{"formula": "a free-standing (101) film of 8 cation layers cut from polar orthorhombic (Pca21) Hf0.5Zr0.5O2", "case": "polar axis c, Hf and Zr in alternate planes, with 1 HF taken up on each face per 37 Å² cell", "xc": "r2SCAN+rVV10", "remark": "not checked against measurements; it may have no barrier to the lower form; only metastable", "CN_eff (cation layer 7 from the polarization's positive face)": 6.1, "CN_eff (cation layer 8 from the polarization's positive face)": 5.5}